First-principles data

We ran RPBE on Li2TaNbO6 (space group R3) (+3% biaxial strain in the (0001) plane) and found that its calculated minimum vertical band gap is 4.037 eV.

When NaLaZr2O6 (space group P4/mmm) (at 8 GPa) is calculated with PBE, the calculated minimum vertical band gap is 3.402 eV.

When PbGe5C2 (space group P3m1) (at 0.5 GPa) is calculated with LDA, the density of states within about 0.4 eV of the Fermi energy is 0.198 states/eV per atom.

When CdZnO2 (space group P-4m2) (-2.4% biaxial strain in the (001) plane) is calculated with PBEsol (remark: without LO-TO splitting), the top zone-centre optical mode is 514 cm⁻¹.